{"formula": "NiGe2P3", "sg": "Cm", "xc": "PET-OMat-S (machine-learned potential)", "softest optical mode frequency at q = 0 (negative if unstable) [cm⁻¹]": 73.05}
{"formula": "Ni2GeSi", "sg": "P4/nmm, no. 129", "case": "+3% biaxial strain parallel to (001)", "xc": "TASK", "density of states within about 0.2 eV of the Fermi energy [states/eV per atom]": 0.286}